{"compound": "C on Si's site with added H near the interface of Si3N4 on Si(001)", "system": "3.8 Å into the Si from interface 1", "method": "TASK", "remark": "one site in one model; one charge is only metastable; the same calculation in HSE06 missed its lab check", "thermodynamic transition level ε(+1/0) relative to the Si valence band maximum [eV]": 1.14}